{"formula": "La2Mg4NiPd", "sg": "Amm2", "xc": "r²SCAN", "atomic volume [Å³ per atom]": 23.1}
{"formula": "Na2Po", "sg": "Fm-3m", "xc": "r2SCAN+rVV10", "atomic volume [Å³ per atom]": 34.0}
{"formula": "Ca3Mg2", "sg": "Fdd2", "xc": "r²SCAN", "atomic volume [Å³ per atom]": 34.2}
{"formula": "V2Mn4GeSi", "sg": "P4/mmm", "xc": "r²SCAN", "atomic volume [Å³ per atom]": 13.5}